Task: estimate the r2SCAN ΔSCF on r2SCAN+rVV10 geometries result for a C atom (in C8H8O2Ru; bonded to H, 2 C and Ru; C-C 1.41 to 1.45 Å, C-Ru 2.19 Å; one of 2 alike) of the adsorbed product of the step Ru(chd)(CO)3 → Ru(chd)(CO)2* + CO (chd = 1,3-cyclohexadiene) on hydroxylated α-Al2O3(0001), with 15.3 bridging OH per nm² (coverage 0.73 per nm²) (remark: not checked against measurements; the product may have lower forms).
Answer: core-level C 1s binding-energy shift (relative to C bonded to H, 2 C and Ru in gaseous Ru(chd)(CO)3, C-C 1.43 to 1.51 Å, C-Ru 2.22 Å) -0.85 eV, initial-state part of the C 1s shift (relative to C bonded to H, 2 C and Ru in gaseous Ru(chd)(CO)3, C-C 1.43 to 1.51 Å, C-Ru 2.22 Å) -0.28 eV and final-state (screening) part of the C 1s shift (relative to C bonded to H, 2 C and Ru in gaseous Ru(chd)(CO)3, C-C 1.43 to 1.51 Å, C-Ru 2.22 Å) -0.57 eV

Q: What does LAK on r2SCAN geometries give for an O atom (bonded to 3 Ga; 3.02 Å from the defect) at interstitial H (charge -1; as H on metal; nearest metals Ga at 1.5 Å, Ga at 2.5 Å, Ga at 2.8 Å, Ga at 2.9 Å and Ga at 2.9 Å) in amorphous Ga-Zn-O with Ga:Zn = 5:1 (remark: such values missed their lab check; a learned potential made the glass; usually not the lowest form at this charge; includes a lasting rearrangement of the glass)?
A: The ¹⁷O C_Q is 5.27 MHz.

Q: What does r2SCAN ΔSCF give for a complex of the C self-interstitial and Ti substituting for Si in 4H-SiC (4H polytype, charge 0, on the Si site with 4 C at 1.88 to 1.89 Å and the C site with 4 Si at 1.89 Å, atom: C with 1 C at 1.34 Å, 1 Si at 1.73 Å and 1 Ti at 2.01 Å, part of the defect) (remark: such values missed their lab check; less sure, as charge may have moved towards the hole)?
A: The ΔEB(C 1s) relative to the perfect-crystal C site average is 0.41 eV and the core-hole screening component of the C 1s XPS chemical shift with respect to the mean over carbon sites in the defect-free crystal is -0.39 eV.

Task: estimate the HSE06 result for V_O defect in amorphous In-Hf oxide, In/Hf = 5/1 (mean value for 6 oxygen sites, each 4-fold coordinated by indium) (remark: a learned potential made the glass; not checked against measurements; the RPA puts such levels lower in energy; leaves out sites that trap nothing; some of its traps are shallow in r2SCAN, and may ionise in a larger cell).
Answer: (+2/0) charge transition level below the CBM -0.44 eV, Ec − E(+2/0), both charge states taken after any downhill hop -0.55 eV and EC − ε(+2/0), both charge states at one site 0.20 eV

Task: estimate the HSE06 + one-dimensional multiphonon theory result for Zr on Ga's site next to a vacancy of O in beta-Ga2O3 (C2/m) (on the Ga site with 6 O neighbours at a mean 2.00 Å and the O site with 3 Ga neighbours at a mean 1.87 Å, net spin 1 μB at charge +2 and 0 μB at charge +1, in a metastable form at charge +2) (remark: one charge is never the lowest (negative U); the pair isn't bound at some charges; from an extrapolated curve; other routes probably dominate; such values missed their lab check badly, and real capture can be far faster).
Answer: direct multiphonon electron capture cross-section at 300 K, charge state +2 1.5e-15 cm², direct multiphonon electron capture cross-section at 150 K, charge state +2 3e-16 cm², direct multiphonon electron capture cross-section at 450 K, charge state +2 5.2e-15 cm², direct multiphonon rate coefficient for electron capture at T = 300 K into the defect with initial charge q = +2 3.3e-08 cm³/s and local Arrhenius activation energy of the electron-capture cross-section σn at about 300 K, trap charge +2 before capture 0.08 eV

Task: estimate the TASK on r2SCAN geometries result for crystalline InGaZnO4 (R3m) containing 4.9×10²⁰ cm⁻³ of substitutional Ta on 4% of the Ga positions (periodically doped crystal, Ga and Zn segregated by layer, neutral dopants, cell held at the pristine r2SCAN size and shape, no spin-orbit interaction) (remark: not checked against measurements).
Answer: Fermi level relative to the conduction band minimum in the rigid-band model of the undoped host with the same number of electrons 1.051 eV and g(EF) of the undoped host in the rigid-band model at equal electron concentration 1.7e+21 per eV per cm³

Task: estimate the HSE06//r2SCAN+rVV10 result for a restructured, hydroxylated h-La2O3(0001) surface bearing OH, after OH-to-Br exchange at 5.0 sites per nm² (simulation cell with a 1.20 nm² cross-section parallel to the surface) (remark: a rebuilt layer, which a real surface needn't reach).
Answer: vacuum level offset between the modified and unmodified surfaces (modified minus unmodified), referenced to the bulk-like region of the slab 2.45 eV

Task: estimate the r2SCAN+rVV10 result for an O atom (in C5CrO5; bonded to C, and to Hf of the surface; one of 2 alike) of the adsorbed product of the step Cr(CO)6 → Cr(CO)5* + CO on hydroxylated m-HfO2(-111) with terminal and bridging OH coverages of 2.3 and 2.3 nm⁻² (surface coverage 0.76 nm⁻²) (remark: the product may have lower forms).
Answer: d(O–C) 1.17 Å, interatomic distance of the O-Hf bond (adsorbate to substrate) 2.51 Å and vertical offset Δz from the highest non-H atom of the pre-adsorption surface 0.9 Å

Task: estimate the HSE06 on r2SCAN geometries result for GaSb (F-43m, No. 216) (shear plane (111), shear direction [11-2], constant isotropic confining pressure 8 GPa, all other stresses relaxed, stress and strain zeroed after pressurization) (remark: not checked against measurements; a rough estimate, from a coarse k-mesh).
Answer: estimated ideal shear strength (ISS) at the peak strain from r2SCAN 3.47 GPa

Q: What does r2SCAN molecular dynamics give for a recoiling F atom in AlF3 (α-AlF3 structure, bonded to 2 Al, 176-atom cell at 0 K, kicked along [0.7 0.3 -1 0.95], 28° from pointing at a bonded neighbour, on a line that passes 0.8 Å from the F atom 5.0 Å ahead)?
A: The greatest distance of the primary recoil atom from its original site for an initial kinetic energy of 11.9 eV is 1.22 Å, the greatest distance of the primary recoil atom from its original site for an initial kinetic energy of 14.3 eV is 1.37 Å, the greatest distance of the primary recoil atom from its original site for an initial kinetic energy of 17.2 eV is 1.56 Å, the greatest distance of the primary recoil atom from its original site for an initial kinetic energy of 20.6 eV is 1.83 Å, the greatest distance of the primary recoil atom from its original site for an initial kinetic energy of 24.8 eV is 2.20 Å and the greatest distance of the primary recoil atom from its original site for an initial kinetic energy of 29.7 eV is 2.63 Å.

Q: What does rev-vdW-DF2//r2SCAN+rVV10 give for the ligand transfer F* + SiHCl3 → Cl* + SiHFCl2, which hands Cl to a top Zn atom (originally bonded to 4 F and 1 O) on surface-fluorinated wurtzite ZnO(10-10), θ(F) = 11.9 nm⁻² (simulation cell with a 1.34 nm² cross-section parallel to the surface) (remark: not checked against measurements; includes a rearrangement after desorption; the by-product is still bonded; the ligand ends on another atom; the surface is metastable, as it has a lower form)?
A: The desorption energy of the gaseous reaction product is -1.22 eV.

Task: estimate the HSE06 result for Tc substituting for Zr in monoclinic ZrO2 (charge 0, spin 3/2, about C1 symmetry, nucleus: Zr with 7 O at 2.06 to 2.29 Å, 3.36 Å from the atom with the most spin).
Answer: N↑ − N↓ in the atom's Voronoi cell 0.007 electrons, s contribution to the site's PAW-sphere spin magnetisation 0.003 electrons, local p-channel spin population (PAW-sphere projection) 0.001 electrons and d-orbital spin population in the atom's PAW sphere 0.004 electrons

Q: What does r2SCAN ΔSCF on r2SCAN+rVV10 geometries give for a Ru atom (bonded to 4 O) of intact adsorbed RuO4 on clean InP(110) slab (surface coverage 0.68 nm⁻²) (remark: its lab check passed, but had no case like this; partly dissociated, with a bond stretched by over 18%; its calibration, in a metal, may not carry over; at best metastable, as a reacted form is lower; less sure, as electrons probably drifted into a level that the hole pulls down; less sure for a transition metal in a compound)?
A: The Ru 3d5/2 core-level binding energy (CLBE, from the surface's pre-adsorption vacuum level, aligned to one measured peak) is 286.94 eV.

Task: estimate the r2SCAN + Landauer transport result for the H-doped Σ5 (310)[001] symmetric tilt grain boundary in bcc W (interstitial solute, areal density 3.15 nm⁻²) (remark: this method missed its lab check on pure metals' clean boundaries; may not be converged).
Answer: excess specific resistance relative to the clean boundary -0.040 fΩ m², RA product 1.09 fΩ m², mean electron reflection probability 48.8 % and ballistic Landauer conductance per unit area 0.4461 ×10¹⁵ S/m²

Task: estimate the scalar-relativistic ωB97M-V result for an isolated neutral Lu–Pb atom pair (energies in the center-of-mass system, collision at zero impact parameter, lowest state found) (remark: not checked against measurements).
Answer: r_min(E = 300 eV) 1.022 Å, r_min(E = 1000 eV) 0.777 Å and r_min(E = 3000 eV) 0.587 Å

Task: estimate the HSE06 + one-dimensional multiphonon theory result for Zr substituting for Y in cubic Y2O3 (Y site with O coordination number 6 and average bond distance 2.28 Å, supercell moment 1 μB for charge 0, 0 μB for charge -1, metastable atomic arrangement for charge -1) (remark: a lower electronic state was found; such values missed their lab check badly, and real capture can be far faster).
Answer: direct multiphonon electron capture cross-section at 300 K, charge state 0 1.7e-16 cm², direct multiphonon electron capture cross-section at 150 K, charge state 0 1.3e-17 cm², direct multiphonon electron capture cross-section at 450 K, charge state 0 5.4e-16 cm², direct multiphonon rate coefficient for electron capture at T = 300 K into the defect with initial charge q = 0 2.7e-09 cm³/s and local Arrhenius activation energy of the electron-capture cross-section σn at about 300 K, trap charge 0 before capture 0.09 eV

Q: What does dielectric-dependent r2SCAN hybrid on r2SCAN geometries give for interstitial H at the perfect screw dislocation in ZnTe (F-43m) (Burgers vector 1/2⟨110⟩, line along ⟨110⟩, lowest core structure found, one defect per 17.3 Å of line) (remark: the same calculation in r2SCAN missed its lab check in Si)?
A: The Eb to the dislocation (Eb > 0 attractive), EF at midgap, q_core = -1, q_bulk = +1 is 1.69 eV.

Q: What does PBEsol on r2SCAN+rVV10 geometries give for a freestanding Hf0.5Zr0.5O2 membrane with (111) faces and 6 cation layers, derived from the monoclinic P21/c polymorph (alternating Hf and Zr layers, bare, 1 Sr and 1 V_O per 49 Å² cell with Sr substituted for Hf, dopants in the outermost cation layer) (remark: the same calculation in r2SCAN+rVV10 missed its lab check)?
A: The Sr segregation energy relative to the central layer of the film, negative for favorable segregation is -2.007 eV per Sr.

Q: What does PBEsol give for a single Ru adatom on monolayer WS2 under 3% of biaxial tension (remark: the same calculation in r2SCAN+rVV10 missed its lab check on barriers)?
A: The lowest-barrier direction's hop activation energy is 1.060 eV.

Q: What does RPBE on r2SCAN geometries give for Hf diffusion by exchange with a vacancy in ZrB2 (P6/mmm, No. 191) (Zr-site substitutional–vacancy pair, vacancy also on the Zr site) (remark: the same calculation in r2SCAN missed its lab check; may not be converged with the cell's size)?
A: The diffusion activation energy at constant vacancy concentration is 5.97 eV.

Task: estimate the ωB97M-V//ωB97X-D3(BJ) result for the gas-phase dissociation Zr(SiH3)(NMe2)3⁺ → Zr(NMe2)3⁺ + SiH3 (remark: not checked against measurements).
Answer: dissociation energy at 0 K 0.80 eV

Q: What does r2SCAN on r2SCAN+rVV10 geometries give for the adsorbed product of the step N2H4 → NHNH2* + H* (N2H4 dissociates at a bond to H) on clean Ni(111) surface (surface coverage 1.20 nm⁻²) (remark: the product may have lower forms)?
A: The work function after adsorption is 3.79 eV.

Task: estimate the PBEsol result for In segregant at the Ti-terminated Ru(0001)/TiN(111) coincidence interface (1 solute per 1.01 nm², 16:13 surface unit cell match, twist angle 13.9°, TiN strain 0.3% and 0.3%) (remark: the same calculation in r2SCAN missed its lab check; an idealized interface, with no sites tried inside the TiN; the conductor would break within itself first).
Answer: Rice-Wang change in work of separation per solute atom, solute on the TiN fracture surface (negative if embrittling) -0.85 eV

Task: estimate the PBEsol on HSE06 geometries result for Al substituting for Ge in α-quartz GeO2 (charge 0, spin 1/2, about C1 symmetry, nucleus: O with 1 Al at 1.72 Å and 1 Ge at 1.72 Å, 2.68 Å from the atom with the most spin) (remark: HSE06, which gave the structure, may spread the hole too far).
Answer: ¹⁷O A_iso -8.50 MHz, electron–nuclear dipolar coupling constant T for ¹⁷O (A∥ = A_iso + 2T) -30.6 MHz, ¹⁷O nuclear quadrupole coupling e²Qq/h -4.54 MHz and N↑ − N↓ in the atom's Voronoi cell 0.202 electrons

Q: What does PBE0-D3(BJ)/SMD//B3LYP-D4 give for the aqueous cleavage of the Si-N bond of Si(OPO(OH)2)(OH)2-NHSiH3 (a cluster model of nitride in phosphoric acid) by F⁻ with NH4⁺ (reactants plus 3 explicit H2O, preformed etchant complex conc. 1 M, associative mechanism) (remark: this method missed its lab check; the change with temperature is unreliable; a deeper minimum may come first, from which it would be higher; ωB97M-V's Si-N barriers are far below those from measured etch rates)?
A: The log10 of the pseudo-first-order Eyring rate constant per bond in s⁻¹ at 80 °C and 1 mol/L preassociated etchant is 6.3.

Q: What does r2SCAN+rVV10 on rev-vdW-DF2 geometries give for an ordered monolayer of the thiol C8H18S (R-SH → RS* + ½ H2, R = octyl) on bare Pd(111) (3.81 molecules per nm², 1 per cell) (remark: this kind of calculation missed its lab check; r2SCAN+rVV10's magnetism here may be an artefact; such changes were mostly too negative)?
A: The work function shift relative to the uncoated surface is -1.52 eV.

Q: What does r²SCAN give for a Ga atom (neighbours O at 1.83, 1.86 and 1.88 Å; H at 1.57 Å; nearest metal In at 3.05 Å; 1.57 Å from the defect) at an O vacancy with one H 3.2 Å away (charge -1; as H on metal; the missing O was bonded to 1 In, 1 Ga and 1 Zn; the metals nearest to the vacant site are In at 1.7 Å, In at 2.0 Å, In at 2.3 Å, Zn at 2.3 Å and Zn at 3.7 Å) in amorphous indium gallium zinc oxide with an atomic ratio of In:Ga:Zn = 5:1:6 (remark: not checked against measurements; a learned potential made the glass; the structure isn't a minimum in HSE06; metals trap two of the electrons, and in HSE06 such forms are almost never as stable as charge +1; without the cell's charged background, about 0.2 eV higher per unit of positive charge; with the core hole its sign may differ)?
A: The initial-state Ga 1s core-level shift (CLS) from the mean Ga binding energy in the defect-free film is 0.16 eV and the defect-induced initial-state shift in the Ga 1s binding energy of the same atom is 0.28 eV.

Task: estimate the harmonic transition-state theory on rev-vdW-DF2 result for the reaction chd* → cyclo[CH2CHCHCHCHCH]* + H* on Ru(0001) precovered with 1.3 dmpd per nm² (1.59 nm² cell, chd: 1,3-cyclohexadiene, dmpd: 2,4-dimethylpentadienyl) (remark: this method missed its lab check on clean surfaces' barriers; may be too fast, as any rise to the separated fragments isn't counted).
Answer: log10 of the forward rate constant in s⁻¹ at 200 °C 12.2, log10 of the forward rate constant in s⁻¹ at 300 °C 12.4 and log10 of the forward rate constant in s⁻¹ at 400 °C 12.5

Task: estimate the r²SCAN result for TaSi2 (P6222, No. 180) (C40 crystal, stretched in the [0001] direction, cell otherwise free to relax).
Answer: tensile modulus at low strain 442 GPa

Task: estimate the r2SCAN+rVV10 result for one Au atom on free-standing pristine monolayer 1T-PtSe2 (remark: this method missed its lab check; may not be converged).
Answer: energy at the top of the pass-through barrier, relative to the atom far from the sheet 0.41 eV and energy relative to bulk Au at the transition state for passing through 4.22 eV

Task: estimate the HSE06 ΔSCF on r2SCAN+rVV10 geometries result for a surface Si atom (bonded to 4 O, and to N of the adsorbate; 1.4 Å below the adsorbate-free surface's top heavy atom) beside intact adsorbed Zr(NMe2)4 on dried a-SiO2 slab with a free OH coverage of 1.4 nm⁻² and strained Si exposed at the surface (surface coverage 0.69 nm⁻²) (remark: its lab check passed, but had no case like this; one small patch, and a learned potential made the glass; the surface is metastable, as it has a lower form).
Answer: Si 2p3/2 core-level binding energy (CLBE, from the surface's pre-adsorption vacuum level, aligned to one measured peak) 109.06 eV and Si 2p3/2 CLS relative to the substrate component 0.21 eV

Q: What does ωB97M-V/C-PCM//B3LYP-D4 give for the aqueous cleavage of the Si-Si bond of SiF-Si across the dimer of a nine-atom cage cut from Si(100) and capped with H (a cluster model of silicon) by water (in neat water with 3 additional explicit waters, associative route) (remark: this method missed its lab check)?
A: The reactant-complex free energy at 25 °C, referenced to the free reactants is 29.9 kJ mol⁻¹, the Gibbs free energy of the first transition state (Si-O bond formation and H transfer) relative to the separated reactants at 25 °C is 87.4 kJ mol⁻¹, the Gibbs free energy of the first intermediate (adduct) relative to the separated reactants at 25 °C is 74.4 kJ mol⁻¹, the Gibbs free energy of TS2 (Si–Si bond cleavage) relative to the separated reactants at 25 °C is 78.9 kJ mol⁻¹, the Gibbs free energy of the second intermediate (bond cleaved, new group on the central atom) relative to the separated reactants at 25 °C is 73.0 kJ mol⁻¹ and the relative free energy of TS3 (2 H transfers, 25 °C, isolated reactants = 0) is 76.1 kJ mol⁻¹.